formula & space group & system & functional & remark & ⁶¹Ni A-tensor principal value (smallest in magnitude) [MHz] & intermediate-magnitude principal value of the ⁶¹Ni hyperfine tensor [MHz] & ⁶¹Ni principal hyperfine coupling constant (largest in magnitude) [MHz] & core-polarization component of the isotropic ⁶¹Ni HFCC [MHz] \\
\hline
4H-silicon carbide & P6$_{3}$mc & nickel dopant on a silicon site, 4H polytype, charge 0, spin 1, on the hexagonal site of Si, about Cs symmetry, nucleus: Ni with 4 C at 1.95 to 1.97 Å, part of the defect and with the most spin & DFT-HSE06 & transition-metal guests' couplings missed their lab check; much of the isotropic part may be the PAW potential's error; the orbital term is left out, and may be large & 1.58 & 43.4 & 67.8 & 54.6 \\
monoclinic gallium oxide & - & nickel dopant on a gallium site, charge -1, spin 1, on the Ga site with 6 O at a mean 2.00 Å, about Cs symmetry, nucleus: Ni with 6 O at 2.01 to 2.14 Å, part of the defect and with the most spin & DFT-HSE06 & transition-metal guests' couplings missed their lab check; much of the isotropic part may be the PAW potential's error; the orbital term is left out, and may be large & 65.6 & 73.0 & 81.1 & 87.0 \\
gallium nitride (GaN) & - & nickel dopant on a gallium site, charge 0, spin 3/2, about C3v symmetry, nucleus: Ni with 4 N at 1.94 to 1.95 Å, part of the defect and with the most spin & DFT-HSE06 & transition-metal guests' couplings missed their lab check; much of the isotropic part may be the PAW potential's error; the orbital term is left out, and may be large & 61.0 & 61.0 & 63.4 & 60.1 \\